Task: estimate the DFT-r2SCAN result for Fe on the Cu site (FeCu) (site 1 of 6) in Co2 Cu3 Ni1 [P3m1, trigonal] (with 16.7% iron) (remark: doubtful).
Answer: c-axis length 25.07 angstrom

Q: What does MS-B86bl give for F on the O site (FO) (5-fold site) in Al2 O7 Rb2 Sb2 [P-3m1, trigonal] (substituted fraction x = 1/14)?
A: The net magnetic moment of the simulation cell (spin only) is 1 Bohr magnetons and the maximum local spin moment is 0.302 Bohr magnetons.

Q: What does WC give for the (100) surface of LaPd2Ga2 [P4/nmm] (8.8 Å film)?
A: The theoretical band gap is 0.00 eV.

Task: estimate the DFT-HSE06 result for Cu1 Mo1 Ti1 [P4/nmm, tetragonal].
Answer: average DOS within approximately ±0.4 eV of the Fermi level 0.402 states/eV per atom

Task: estimate the BLYP result for Co1 Ru1 Ta1 Zn1 (110) [F-43m, cubic] (thickness t = 12.7 Å).
Answer: electron work function 3.98 eV

Task: estimate the DFT-r2SCAN result for a neutral H interstitial in TlGeVCl6 [P312] (27-atom cell).
Answer: net magnetic moment of the simulation cell (spin only) 7 Bohr magnetons and maximum local spin moment 2.258 Bohr magnetons

Q: What does DFT-HSE06 give for Fe1 Mg1 Pt1 Rh1 (110) [F-43m, cubic] (thickness t = 4.3 Å) (remark: doubtful: it includes the strain energy of another functional's geometry)?
A: The surface energy γ is 1.64 J/m2.

Task: estimate the DFT-r2SCAN result for a neutral N-site vacancy (VN) (site 3 of 3) in Mo5 N3 W1 [P3m1, trigonal] (simulation box of 36 atoms).
Answer: mean outward displacement of first-shell atoms from the defect site -0.098 angstrom and displacement d_max of the most displaced host atom 0.108 angstrom

Task: estimate the DFT-r2SCAN result for In on the Si site (InSi) in dizirconium silicide [I4/mcm, tetragonal] (substituted fraction x = 1/8).
Answer: a-axis lattice constant 6.672 angstrom, c-axis length 5.352 angstrom, mean dopant-site bond length (CN = 10) 2.885 angstrom and relative change in mean atomic volume 2.357 %

Q: What does DFT-HSE06 give for Ir on the Al site (IrAl) (next to 9 Al and 3 Mn) in rhombohedral Mn5Al8 (substituted fraction x = 1/16) (remark: doubtful)?
A: The energy of substitution is -3.12 eV.

Task: estimate the DFT-PBEsol result for Au3 Yb1 (001) [Pmmn, orthorhombic] (thickness t = 5.2 Å) (remark: doubtful: the cells may differ in a second way, such as a distortion that only some of them made, so their differences needn't come from the stated change).
Answer: electron work function 4.61 eV

Task: estimate the rev-vdW-DF2 result for Si substituting for As (site 1 of 5) in As5Te7I [P1] (1 in 10).
Answer: a-axis lattice constant 4.042 angstrom, b-axis lattice constant 7.398 angstrom, c-axis length 13.57 angstrom, mean dopant-site bond length (CN = 3) 2.663 angstrom and relative change in mean atomic volume -1.332 %

Q: What does rMS-RPBEl give for Ga1 Ni2 S3 [Cc, monoclinic]?
A: The average DOS within approximately ±0.4 eV of the Fermi level is 0.779 states/eV per atom.

Task: estimate the r²SCAN-L result for Na substituting for Sn in Ti3Sn [Pm-3m] (1 in 8).
Answer: average DOS within approximately ±0.4 eV of the Fermi level 1.388 states/eV per atom

Q: What does DFT-r2SCAN give for Pd1 Ru1 Si2 Y1 [I-4m2, tetragonal]?
A: The average DOS within approximately ±0.4 eV of the Fermi level is 0.418 states/eV per atom.

Task: estimate the DFT-HSE06 result for the (11-20) surface of Ta2W3Mo4 [P-3m1] (4.5 Å film).
Answer: average DOS within approximately ±0.2 eV of the Fermi level 0.569 states/eV per atom